At the PBE level, Hg3Zn2S3Se2 [Cm] shows an atomic volume of 25.5 A^3/atom. At the PBE level, hexagonal Cd₃B₂Sn₃C₂ [P6̄m2] (remark: doubtful) shows a DOS near E_F (about ±0.2 eV) of 0.242 states/eV per atom. At the PBEsol level, trigonal InScMn₂O₆ [P3̄m1] ((0001)-plane biaxial strain: -3.6%) shows an a-axis lattice constant of 3.230 angstrom, a c-axis length of 11.90 angstrom, a volumetric mass density of 5.646 g/cc, a mean distance to the closest neighbouring atom of 1.945 angstrom, a minimum first-shell distance around O of 1.865 angstrom and a longest center-to-vertex distance in the O coordination polyhedron of 1.939 angstrom. According to optB86b-vdW, hexagonal MoWS₂Se₂ [P6̄m2] has an effective mass of electrons of 0.63 m0.